Computed values

GdHf16V(CN2)9N18 (#143) (temperature: 1600) was studied in PET-OMat, by classical dynamics at 300 K, where its linear thermal expansion coefficient at 300 K from molecular dynamics with a universal interatomic potential equals 8.6 ppm/K.
Within PET-MAD, by classical dynamics at 300 K, Nb2Ni5Cu (#123) (temperature: 1600) is found to have a linear thermal expansion coefficient at 300 K from molecular dynamics with a universal interatomic potential of 10.7 ppm/K.
Ni4GaSi7 (#215) (temperature: 1200) was studied in PET-MAD, by classical dynamics at 300 K, where its linear thermal expansion coefficient at 300 K from molecular dynamics with a universal interatomic potential equals 13.4 ppm/K.
Within PET-MAD, by classical dynamics at 300 K, CaMg15O16 (#65) (temperature: 1600) is found to have a linear thermal expansion coefficient at 300 K from molecular dynamics with a universal interatomic potential of 15.8 ppm/K.